Calculated properties

formula & space group & functional & E_mix (ref. Nb2Au and Ta2Au, both P4/nmm) [meV/atom] \\
\hline
TaNbAu intermetallic & P4/nmm & PET-MAD-S 1.6 (machine-learned potential) & 1.346 \\